With rev-vdW-DF2, we obtain for the reaction HCOOH* → CHOH* + O* on Rh(111) precovered with 1.9 (EtCp) per nm² (1.57 nm² cell) an O–C distance in the transition state, breaking bond of 2.06 angstrom, a modulus of the imaginary harmonic frequency of the transition structure on a rigid slab of 365 cm^-1, a Bader charge on the adsorbate in the transition state (net) of -0.65 e and a change in forward activation energy on including zero-point energy of -0.03 eV.